Within DFT-HSE06, Cr on S's site in free-standing monolayer 2H-MoS2 (remark: such values missed their lab check) is found to have an E(+1/0) - E_VBM of 0.57 eV, an E_CBM - E(+1/0) of 1.65 eV, a vacuum-aligned ε(+1/0) of -5.80 eV, an E(0/−1) - E_VBM of 1.54 eV, an E_CBM - E(0/−1) of 0.69 eV and a vacuum-aligned ε(0/-1) of -4.84 eV.

Within DFT-HSE06, Ga on Sn's site next to a vacancy of O in rutile SnO2 [P42/mnm] (in its lowest form at each charge) (remark: its two charges lie on unlike sites or axes; not checked against measurements) is found to have an E(+2/+1) - E_VBM of 0.11 eV, a linear pressure coefficient of ε(+2/+1) − E_VBM of -11 meV/GPa and a ∂(E_CBM − ε(+2/+1))/∂P of 66 meV/GPa.

Within DFT-HSE06, titanium at an interstitial site in alpha-quartz GeO2 [P3_121] (remark: a lower state may be missing; less sure for a partly filled d or f shell; the host's gap may be too narrow; this method missed its lab check) is found to have an E(+1/0) - E_VBM of 4.57 eV and an E_CBM - E(+1/0) of 1.28 eV.

Within DFT-r2SCAN, substitutional N on the O site in amorphous In-Ga-O (In:Ga = 3:1) (at an O site originally bonded to Ga at 1.97 Å, In at 2.12 Å, In at 2.19 Å, In at 2.32 Å) (remark: a learned potential made the glass; not checked against measurements, and a related check on crystals missed; one site in one model) is found to have an E(+1/−1) - E_VBM of 1.26 eV.

Within DD-RSH-CAM, a scandium-for-zirconium substitution in polar orthorhombic ZrO2 (remark: less sure for a partly filled d or f shell; this method missed its lab check) is found to have an E(+1/−1) - E_VBM of 1.77 eV and an E_CBM - E(+1/−1) of 4.70 eV.

Within DFT-r2SCAN, a nitrogen-for-carbon substitution complexed with hydrogen at an interstitial site in 4H-SiC (on the quasi-cubic site of C, net spin 1 μB at charge +1 and 0 μB at charge 0) (remark: one charge is never the lowest (negative U); this method missed its lab check) is found to have an E(+1/0) - E_VBM of 0.10 eV and an E_CBM - E(+1/0) of 2.51 eV.

Within DD-r²SCAN, O on N's site in beta-Si3N4 [P63/m] (on the N site with 3 Si neighbours at a mean 1.73 Å, net spin 0 μB at charge +1 and 1 μB at charge 0) (remark: one charge is never the lowest (negative U)) is found to have an E(+1/0) - E_VBM of 4.62 eV and an E_CBM - E(+1/0) of 2.33 eV.

Within rev-vdW-DF2, hydrogen ad-atom on a free-standing GaS sheet one layer thick (remark: the same atoms are lower as another defect; one charge is never the lowest in HSE06 (negative U); such values missed their lab check) is found to have an E(+1/0) - E_VBM of 1.57 eV, an E_CBM - E(+1/0) of 0.85 eV, a vacuum-aligned ε(+1/0) of -4.87 eV, an E(0/−1) - E_VBM of 1.51 eV, an E_CBM - E(0/−1) of 0.92 eV and a vacuum-aligned ε(0/-1) of -4.93 eV.

Within r²SCAN+rVV10 with spin–orbit coupling, vacancy–substitutional complex V_Te–Nb_Mo in a freestanding 2H-MoTe2 sheet (remark: such values missed their lab check) is found to have an E(0/−1) - E_VBM of 0.31 eV, an E_CBM - E(0/−1) of 0.73 eV, a vacuum-aligned ε(0/-1) of -4.64 eV, an E(−1/−2) - E_VBM of 1.56 eV, an E_CBM - E(−1/−2) of -0.52 eV and a vacuum-aligned ε(-1/-2) of -3.39 eV.

Within DD-RSH-CAM, a chromium-for-aluminum substitution in Al2MgO4 spinel [Fd-3m] (remark: less sure for a partly filled d or f shell; the carriers may be the host's own; a charge may not be stable; the host's gap may be too wide; this method missed its lab check) is found to have an E(+3/+1) - E_VBM of 0.41 eV and an E_CBM - E(+3/+1) of 8.83 eV.

Within DD-r²SCAN, a titanium-for-magnesium substitution in MgO [Fm-3m] (in its lowest form at each charge) (remark: not checked against measurements) is found to have an E(+2/+1) - E_VBM of 3.83 eV, a linear pressure coefficient of ε(+2/+1) − E_VBM of -3 meV/GPa and a ∂(E_CBM − ε(+2/+1))/∂P of 68 meV/GPa.

Within DFT-HSE06, chlorine at an interstitial site in ferroelectric TaLiO3 (remark: a lower state may be missing; an unsure finite-size correction; the host's gap is unsure; the guest may have taken a host atom's site; this method missed its lab check) is found to have an E(+5/+3) - E_VBM of 0.97 eV and an E_CBM - E(+5/+3) of 4.52 eV.

Within DFT-r2SCAN, Si on Ga's site next to a vacancy of O in InGaZnO4 [P2/m] (with its cations ordered, in its lowest form at each charge) (remark: the pair may not be bound; its two charges lie on unlike sites or axes; not checked against measurements) is found to have an E(+3/+1) - E_VBM of 1.21 eV, a linear pressure coefficient of ε(+3/+1) − E_VBM of -52 meV/GPa and a ∂(E_CBM − ε(+3/+1))/∂P of 72 meV/GPa.

Platinum at an interstitial site in wurtzite AlN [P6_3mc] was studied in G0W0 from r²SCAN + r²SCAN relaxation energies (remark: a lower state may be missing; not converged with the cell's size; spin-orbit coupling matters here, and is left out; less sure for a partly filled d or f shell; the host's gap may be too narrow; not checked against measurements), where its E(0/−2) - E_VBM equals 5.56 eV.

Carbon at an interstitial site in diamond-cubic Ge (net spin 1 μB at charge +1 and 0 μB at charge 0) was studied in HISS (remark: the spin is unsure; this method missed its lab check), where its E(+1/0) - E_VBM equals 0.52 eV and its E_CBM - E(+1/0) equals 0.54 eV.

Within DFT-r2SCAN, a single Ir impurity atom in fluorosilicate glass (FSG) (SiOF) with 7% F (mean over cells' lowest sites) (remark: not checked against measurements; the glass is a bond-switching model; inside a band) is found to have an E(+3/+2) - E_VBM of -1.02 eV.